When the isolated neutral H–Hg diatomic system (Φ = V/V<sub>C</sub>, with V<sub>C</sub> the bare-nucleus Coulomb repulsion, lowest electronic state found) is calculated with scalar-relativistic r2SCAN (remark: not checked against measurements), the ratio of the interatomic potential to the unscreened nuclear Coulomb repulsion at 0.3 Å is 0.140, the ratio of the interatomic potential to the unscreened nuclear Coulomb repulsion at 0.35 Å is 0.113, the ratio of the interatomic potential to the unscreened nuclear Coulomb repulsion at 0.4 Å is 0.0918, the ratio of the interatomic potential to the unscreened nuclear Coulomb repulsion at 0.45 Å is 0.0746, the ratio of the interatomic potential to the unscreened nuclear Coulomb repulsion at 0.5 Å is 0.0607 and the ratio of the interatomic potential to the unscreened nuclear Coulomb repulsion at 0.6 Å is 0.0406.
When an S guest atom in an interstitial hole of the asymmetric 70° (10 -6 -4 1)/(8 -6 -2 -9) grain boundary of A3 (hcp) Ru (position 40 in the MLIP stability order of 76 sites (most stable = 1), coverage of 0.99 solute atoms per nm²) is calculated with RPBE (remark: not checked against measurements), the segregation energy E<sub>seg</sub>, referenced to the lowest-energy site in bulk Ru (negative means segregation is favorable) is -0.92 eV.
When gaseous TaCl3Br (name: bromotrichlorotantalum) is calculated with ωB97M-V//ωB97X-D3(BJ) (remark: a ground state's spin is unsure), the proportion of Ta 5d character in the extra electron's orbital in the optimised anion structure is 70 %, the proportion of Cl 3p character in the extra electron's orbital in the optimised anion structure is 16 %, the proportion of Br 4p character in the extra electron's orbital in the optimised anion structure is 6 %, the weight of the relaxed anion's excess-electron orbital outside the span of the occupied free-atom shells is 7 % and the r<sub>rms</sub> (added-electron orbital, anion at its optimized geometry) is 1.7 Å.
When an O atom (bonded to 1 In and 3 Zn at 1.97 to 2.14 Å) in amorphous mixed oxide of indium, gallium and zinc in the atomic proportions 1:1:2 (pristine, quenched model 6) is calculated with r2SCAN with semicore states (remark: such values missed their lab check; a learned potential made the glass; the sign means little, as η is near 1), the ¹⁷O quadrupole coupling C_Q (eQV_zz/h) is 1.45 MHz.